Computed values

Formula  Symmetry  System  Functional  Remark  Indium-115 quadrupole coupling constant eQV_zz/h [MHz]
bixbyite In2O3  Ia-3  Tc_In, charge +3, spin 1/2, on the In site with 6 O at a mean 2.19 Å, about C2 symmetry, nucleus: In with 6 O at 2.10 to 2.39 Å, 3.92 Å from the atom with the most spin, mean of 2 alike  DD-PBE0 on HSE06 geometries  the sign means little, as η is near 1  -179